tetragonal MgBePb$_{2}$As$_{4}$ (I$\bar{4}$)
functional: DFT (PBEsol)
remark: without LO-TO splitting
maximum zone-center phonon frequency (no LO-TO splitting): 506 cm^-1

orthorhombic FeGeO$_{3}$ (iron metagermanate) (Pmma), on the lattice of CuGeO3
functional: rVV10
remark: without LO-TO splitting
maximum zone-center phonon frequency (no LO-TO splitting): 689 cm^-1

triclinic Ba$_{3}$As$_{2}$P$_{4}$N$_{8}$O$_{6}$ (P$\bar{1}$)
functional: DFT (r2SCAN)
total (electronic + ionic) dielectric constant: 11.2

PtPdCo2 (Cmmm)
functional: DFT (r2SCAN)
a-axis lattice constant: 5.326 Å
unit-cell edge length b: 7.469 Å
cell parameter along the c axis: 2.663 Å
density ρ: 13.15 g/cm^3
mean distance to the closest neighbouring atom: 2.652 Å
average distance between Co and its 12 nearest neighbours: 2.655 Å

tetragonal Cd$_{5}$OTe$_{4}$ (I$\bar{4}$m2)
functional: r²SCAN+D3(BJ)
volume per atom: 29.5 A^3/atom

hexagonal LaPd$_{2}$Ag$_{3}$ (P6/mmm)
functional: hybrid DFT (HSE06)
wavenumber of the lowest-lying optical phonon at the Brillouin zone centre (negative if imaginary): 39.84 cm^-1

monoclinic InGaSSe$_{2}$ (Cc)
functional: N12
orientationally averaged electronic relative permittivity ε$_{r}$,∞: 5.271
direction-averaged n(0): 2.296

Mg2BeHgZn2Te6 (C2)
functional: DFT (r2SCAN)
average electron effective mass: 0.17 mₑ